Simulation summary

1. cubic TiS₂ (Fd3̄m): r2SCANh calculated energy band gap 0.29 eV [expt.: TiS2 (1T, P-3m1): band gap 0.17 eV]
2. Mn₄PAs₃ (Pm), +3.6% uniaxial strain along [001], other dimensions held: HSE calculated energy band gap 0.00 eV
3. alpha-AlF3 (R-3c): GW (G0W0 from PBEsol) calculated energy band gap 12.48 eV [expt.: band gap 11.0 eV (approximate value)]
4. CSe₂ (Pa3̄), at 1.5 GPa: evGW0@PBEsol calculated energy band gap 3.85 eV
5. 413 MAX phase Ti₄AlN₃: r2SCAN+D3(BJ) calculated energy band gap 0.00 eV [expt.: band gap 0 eV (a metal, no gap)]
6. ScNb₃C₂P₂ (P3m1), +0.5% uniaxial strain along [1-100]: HISS calculated energy band gap 0.00 eV
7. Y₂SnC (yttrium tin carbide) (P6₃/mmc), -3.6% uniaxial strain along [11-20]: r²SCAN calculated energy band gap 0.00 eV
8. C₁₀H₈Cl₂F₂N₂Pt (P1̄), at 0.5 GPa: HSE06+D3(BJ) calculated energy band gap 3.70 eV
9. Be₂Zn₅S₄Se₃ (R3m): HSE calculated energy band gap 3.13 eV
10. wurtzite HgTe, on the lattice of CdTe: HSE calculated energy band gap 0.00 eV [expt.: unstrained HgTe (F-43m): band gap 0.0 eV (300 K)]
11. GdCuAl4Ge2 (R-3m): GGA-PBEsol calculated energy band gap 0.00 eV
12. SnSc₆Te₁₀ (tin scandium telluride) (R3̄m): LDA (remark: doubtful: the gap is so narrow that the bands may be crossed or inverted) calculated energy band gap 0.11 eV
13. HfZrCo₂Cu₂Zn₂ (P4̄m2): HSE calculated energy band gap 0.00 eV
14. Sn₃SiO₈ (I4̄2m), on the lattice of Zr3SiO8: vdW-DF calculated energy band gap 0.49 eV
15. PbSiP₂ (P3m1), -1.5% biaxial strain in the (0001) plane: optB88-vdW (remark: doubtful: the gap is so narrow that the bands may be crossed or inverted) calculated energy band gap 0.14 eV
16. Co-Ni-Al compound Co₃NiAl₂ (Cm), +1.6% biaxial strain in the (100) plane: HSE calculated energy band gap 0.00 eV